Calculated properties

PW91 run on Pd in Fm-3m, #225, neutral nitrogen interstitial (N_i), 27-atom supercell, elemental reference states (remark: doubtful: it includes the strain energy of another functional's geometry) finished: defect formation enthalpy ΔHf = 1.6 eV
GGA-PBE run on ordered ZnS0.5Se0.5 in P-4m2, #115, neutral antisite sulfur on the selenium sublattice (S_Se), 32-atom supercell, elemental reference states finished: defect formation enthalpy ΔHf = -0.2 eV
WC run on HfTiN (hafnium titanium nitride) in Cmmm, #65, neutral vacancy on the nitrogen sublattice (V_N) (next to 2 Hf and 4 Ti), 24-atom supercell, elemental reference states (remark: doubtful: it includes the strain energy of another functional's geometry) finished: defect formation enthalpy ΔHf = 4.9 eV
GGA-PBE run on ordered Ga0.75Al0.25Sb in Pmm2, #25, neutral vacancy on the gallium sublattice (V_Ga) (site 1 of 2), 32-atom supercell, elemental reference states (remark: doubtful: it includes the strain energy of another functional's geometry) finished: defect formation enthalpy ΔHf = 1.6 eV